compound	symmetry	functional	result
Tl3La2NpTe6	C2/m	r2SCAN+rVV10	6s orbital population per Tl atom (occupied states) 1.9; DOS-weighted average of E − E$_{VBM}$ over occupied Tl 6s states -4.90 eV; 6p orbital population per Tl atom (occupied states) 1.0; 5d orbital population per La atom (occupied states) 1.8; 4f orbital population per La atom (occupied states) 0.2; DOS-weighted average of E − E$_{VBM}$ over occupied La 4f states -1.47 eV
pyrite-type SnO2	Pa-3	r2SCAN	V$_{zz}$ at the Sn nucleus 10.7 ×10²¹ V/m²; electric field gradient asymmetry η at the tin nucleus 0.00; V$_{zz}$ at the O nucleus -10.6 ×10²¹ V/m²; electric field gradient asymmetry η at the oxygen nucleus 0.00; abs(C$_{Q}$) for O 6.58 MHz; position of the highest-frequency peak in the oxygen NQR spectrum 1.97 MHz